Calculated properties

According to HSEsol, SiO2 in I41/amd has a calculated Eg of 8.11 eV. When SiO2 (amorphous) is measured, the band gap is 8.9 eV (approximate).